Computed values

oxygen vacancy in TiN(001)/a-HfO₂/TiN(001) stack with oxygen content raised by 5.2 atoms per nm², 3-fold Hf-coordinated site in a-HfO₂, 5.6 Å from the electrode's outermost plane at interface 2, 8.6×10¹³ cm⁻² by DFT-r2SCAN (remark: one site in one model; the defect moves or rebonds away from this site; includes another atom's leaving its site; includes a wider rearrangement of the stack; not checked against measurements) -> ΔE_f at the gate-electrode Fermi level, O₂ molecules as reference 2.04 eV, electrode scavenging energy for this O, substituting an interior N that is pushed to or towards the interface, negative if favorable 2.52 eV, energy to move O from this site to the nearer interface (negative if favorable) 0.37 eV